Simulation summary

Task: estimate the ωB97X-D3(BJ) result for the reaction of TiCl3I with HI to form TiCl2I2 and HCl in the gas phase.
Answer: Ti–I internuclear separation for the new bond in the first-listed product 2.49 Å, Mayer bond order of the new Ti-I bond in the first product 1.31, Hirshfeld charge of Ti in the first product 0.29 e, length of the new hydrogen–chlorine bond in the second reaction product 1.28 Å and Mayer bond order of the new H-Cl bond in the second product 0.99

Q: What does ωB97X-D3(BJ) give for an intermediate of the gas-phase ligand exchange Ti(CH3)3I + Al(CH3)3 → Ti(CH3)4 + Al(CH3)2I (singlet, with both the old and the new bonds, off the path)?
A: The length of the Ti–I bond that is cleaved in the reaction is 2.85 Å, the Mayer bond order of the Ti–I bond broken in the reaction is 0.59, the length of the Al–C bond that is cleaved in the reaction is 2.03 Å, the Mayer bond order of the Al–C bond broken in the reaction is 0.75, the r(Ti–C) for the bond made in the reaction is 2.47 Å and the Mayer bond index of the Ti-C bond that the reaction creates is 0.43.

Q: What does ωB97X-D3(BJ) give for the activated complex of the insertion TiI4(g) + GeH2(g) → Ti(GeH2I)I3(g) (singlet path, step 2 of 2)?
A: The length of the Ti–I bond that is cleaved in the reaction is 3.72 Å, the Mayer bond order of the Ti–I bond broken in the reaction is 0.13, the r(Ti–Ge) for the bond made in the reaction is 2.51 Å, the Mayer bond index of the Ti-Ge bond that the reaction creates is 0.92, the r(Ge–I) for the bond made in the reaction is 2.51 Å and the Mayer bond index of the Ge-I bond that the reaction creates is 0.99.